| formula | symmetry | case | expt. | functional | remark | effective mass of electrons [mₑ] |
|---|---|---|---|---|---|---|
| monoclinic Ba2BiO6Ta | C2/m | biaxially strained by +3% in the (010) plane, cell otherwise fixed | - | HLE16 | doubtful | 0.62 |
| cubic CaO6Pb2Ti | F-43m | - | - | BEEF-vdW | - | 0.37 |
| rhombohedral boron nitride | - | [1-100]–[11-20] shear strain: +1.5% | - | rVV10 | - | 0.51 |
| monoclinic C10H10F6IN2P | C2/m | biaxially strained by -1.5% in the (100) plane, cell otherwise fixed | - | r2SCAN+D4 | doubtful | 2.34 |
| KTaO3 | Pm-3m | +2% biaxial strain in the (110) plane, other dimensions held | unstrained KTaO3 (perovskite, Pm-3m): electron mass = 0.8 m_e (density-of-states, Seebeck coefficient) | LDA | - | 0.38 |
| ramsdellite titanium dioxide | - | - | TiO2 (anatase, I41/amd): electron mass = 1 m_e (single crystal) | vdW-DF-cx | - | 2.29 |
| HfGeO4 | I-4m2 | - | - | AM05 | - | 0.53 |
| monoclinic Ag4Ge2S4SeTe | Cm | under biaxial strain of -2% in the (001) plane | - | AM05 | - | 0.11 |
| C26H16O2 | P21/c | at 1 GPa | - | rVV10 | - | 1.22 |
| cubic BaCaHf2O6 | Fm-3m | - | - | r2SCAN+rVV10 | - | 0.50 |
| orthorhombic magnesium tetraboride | Pnma | under biaxial strain of -1.2% in the (100) plane | - | r2SCAN | - | 0.44 |
| K4CuAgSbBi | Cm | +1.5% uniaxial strain along [001] | - | EV93 | - | 0.34 |